{"formula": "Ca2Mg3La", "sg": "P4/mmm, No. 123", "xc": "PBEsol", "remark": "without LO-TO splitting", "highest optical phonon frequency at Γ [cm⁻¹]": 208}
{"formula": "CuGaGe", "sg": "P4/nmm", "xc": "PET-MAD-S 1.6 (machine-learned potential)", "remark": "without LO-TO splitting", "highest optical phonon frequency at Γ [cm⁻¹]": 211}